First-principles data

Compound	Space group	Case	Functional	Work function Φ [eV]
Y<sub>2</sub>BiSb	R-3m, no. 166	(10-11) face, terminated by half a layer of Bi over Y	r2SCAN+rVV10	4.49
Ca<sub>5</sub>Au<sub>3</sub>	I4/mcm, no. 140	(001) face, terminated by Au over 2 Ca	r²SCAN	3.29
B2 ScCu	Pm-3m, no. 221	(111) face, terminated by Sc over Cu	r²SCAN	2.73
SrFe<sub>2</sub>P<sub>2</sub>	I4/mmm, no. 139	(101) face, terminated by half a layer of Sr over Fe	r²SCAN	2.78